PBEsol ΔSCF on HSE06 geometries run on Si(001) with an overlayer of SiO₂ (model 2), Si atom (bonded to 2 O at 1.61 to 1.63 Å and 2 Si at 2.40 to 2.45 Å; 1.7 Å from the defect's centre; 1.3 Å into the Si from the interface) at a regular Si-Si bond with added S (charge 0; 1.6 Å into the Si from the interface) in a stack (remark: atoms' shifts narrowly missed their lab check; one small model of the interface; the passivant doesn't stay bonded at the defect; the named bond stays whole, and another breaks; the frozen core made Si's shifts 12% too large in test molecules) finished: core-level Si 2p binding-energy shift (relative to the same atom without the defect) = -0.01 eV, initial-state part of the Si 2p shift (relative to the same atom without the defect) = -0.01 eV, final-state (screening) part of the Si 2p shift (relative to the same atom without the defect) = 0.00 eV
r²SCAN+rVV10 run on amorphous Si₃N₄ with surface densities of 4.3 NH₂ and 4.3 NH per nm², HfCl4 adsorbed on a full inhibitor layer of hexafluoroacetylacetone (enol) (bound by Hhfac + NH2* → C5HO2F6* + NH3; 1.7 per nm²), less one molecule per cell,, 1.16 nm² cell (remark: not checked against measurements; one patch of a glass that a learned potential made; the slab has a lower form) finished: molecular adsorption energy (negative if bound) = -1.86 eV
CCSD(T)//ωB97X-D3(BJ) run on the gas-phase ligand exchange TaBr5 + AlI3 → TaBr4I + AlBrI2 (remark: not checked against measurements) finished: reaction enthalpy at 298 K = -1.0 kJ/mol
r²SCAN+rVV10 run on bare m-HfO₂(-111) with adsorbed MoCl₅, coverage 0.76 per nm², intact (remark: at best metastable, as a reacted form is lower in r2SCAN+rVV10) finished: shortest bond from adsorbate Cl to surface Hf = 2.64 Å, shortest bond from adsorbate Mo to surface O = 1.80 Å, largest change in Mo-Cl bond length on adsorption = 0.260 Å